Calculated properties

Si2GeSn (P3m1, No. 156) by r2SCAN -> N(E) within ~0.2 eV of EF 0.076 states/eV per atom
Sb2AsS2 (C2/m, No. 12), P = 3 GPa by r²SCAN+D3(BJ) (remark: without LO-TO splitting) -> highest Γ-point phonon frequency 335 cm^-1
Sn2Ge2STe2Se (Pm, No. 6) by rVV10 -> E_f -0.3 eV atom⁻¹
Gd3ScO (Pm-3m, No. 221), under biaxial strain of +1.2% in the (001) plane by rMS-RPBEl (remark: not the ground state) -> total magnetic moment per atom 4.4 μ_B/atom